At the harmonic phonons (r2SCAN+U, with PBEsol+U's Born charges) level, VZrF₆ (space group Fm-3m, no. 225) shows a lowest optical phonon frequency at Γ from r2SCAN+U (negative if imaginary) of 4 cm^-1, a r2SCAN+U wavenumber of the highest optical mode at Γ excluding the non-analytical term of 632 cm^-1, a wavenumber of the softest cell-doubling mode from r²SCAN+U (negative when imaginary) of 8 cm^-1, a r2SCAN+U most negative phonon frequency (0 if no imaginary modes) of 0 cm^-1, a maximum phonon frequency (r2SCAN+U) of 639 cm^-1 and a r²SCAN+U mean phonon frequency ⟨ω⟩ of 274 cm^-1. At the HSE06 hybrid DFT level, ordered ZrI₁.₅Cl₀.₅ (space group P2₁/m, no. 11) shows a calculated smallest direct gap of 0.51 eV. According to r2SCAN meta-GGA, ScKF₄ (space group Amm2, no. 38) has a calculated smallest direct gap of 6.67 eV. At the r2SCAN+rVV10 level, CrAg₂Cs₂S₄ (space group Ibam, no. 72) shows a maximum on-site magnetic moment of 1.87 Bohr magnetons, a magnetization of 0.00 T and an E(lowest non-FM order) − E(FM) of -2.6 meV per magnetic atom. At the DFT (PBE) level, Be4OF6 (space group F-43m) shows a density of 2.43 g/cm3, a signed distance to the hull of all other phases (positive above) of 77 meV/atom and an E_coh of 5.35 eV atom⁻¹. At the r2SCAN+rVV10 level, CoOHCl (space group P6₃mc, no. 186) shows a calculated electronic band gap of 1.8 eV. According to r2SCAN meta-GGA, Ir₂RhCoFe₂ (space group P-3m1, no. 164) has a net magnetic moment μ of 2.0 μB per atom. According to DD-r2SCANH with spin-orbit coupling, orthorhombic Bi₂SiO₅ (space group Cmc2₁, no. 36) has a calculated electronic band gap of 4.5 eV. At the r2SCAN+rVV10 level, Fe₂BiRbO₅ (space group P2/c, no. 13) shows a net magnetic moment μ of 0.0 μB per atom. According to r2SCAN meta-GGA, InCdRhLi₂ (space group R-3m, no. 166) has a net magnetic moment μ of 0.0 μB per atom. At the r2SCAN+rVV10 level, FeCl₃ (space group P6₃/mcm, no. 193) shows a net magnetic moment μ of 0.0 μB per atom. According to DFT-LDA, IrMn₂Ge (space group P4/mmm, no. 123) has an energy lowering from the most stable collinear to a non-collinear spin structure of 21.8 meV per magnetic atom, a stabilisation energy of non-collinear magnetic order at fixed crystal structure of 22.1 meV per magnetic atom, an E(lowest coplanar or collinear) − E(noncoplanar) of 0.0 meV per magnetic atom, an E(trial's own order) − E(lowest order found, collinear or not) of 24.7 meV per magnetic atom, an angle between moments on the nearest non-collinearly aligned neighbours of 108 deg and a net magnetic moment per magnetic atom with unconstrained spin directions of 1.22 Bohr magnetons. According to PBEsol+U+V (U and V by linear response), NiF₃ (space group R-3, no. 148) (element: Ni) has a highest PBEsol+U+V on-site magnetic moment of 1.73 Bohr magnetons. At the r2SCAN meta-GGA level, Cs2SiAs2 (space group Ibam) shows a density of 4.08 g/cm3, a signed distance to the hull of all other phases (positive above) of -111 meV/atom and an E_coh of 2.96 eV atom⁻¹. According to r2SCAN meta-GGA, LiLa(SO4)2 (space group P-3m1) has a net magnetic moment μ of 0.0 μB per atom. According to r2SCAN+U+rVV10, MoCs₂Cl₄ (space group P4/mmm, no. 123) has a volume of 37 Å3/atom. At the DFT (PBE) level, MnVTa (space group Imma, no. 74) shows a calculated electronic band gap of 0.0 eV. According to r2SCAN+rVV10, Ba2SrBN3 (space group P4/mmm) has a net magnetic moment μ of 0.0 μB per atom. According to r2SCAN+U, CoF4 (space group Fdd2) has an E(lowest non-FM order) − E(FM) of -6 meV per magnetic atom. At the r2SCAN+D4 level, IrLiH₈ (space group I-4, no. 82) shows a volume of 9 Å3/atom. At the DFT (PBE) level, ZnMg₂F₆ (space group P4₂/mnm, no. 136) shows a volume of 12 Å3/atom. At the r2SCAN meta-GGA level, NiLuLa₂O₆ (space group P2₁/c, no. 14) shows a density of 7.78 g/cm3, a signed distance to the hull of all other phases (positive above) of 75 meV/atom and an E_coh of 6.45 eV atom⁻¹. According to r2SCANh, WScO₄ (space group C2/m, no. 12) has a calculated smallest direct gap of 1.92 eV, a density of 7.09 g/cm3 and a signed distance to the hull of all other phases (positive above) of 21 meV/atom. According to DFT (PBEsol), Ir₁₅Zr₂U₃ (space group P4/mmm, no. 123) has a PBEsol temperature derivative of pressure at constant volume and 300 K of 5.81 MPa/K.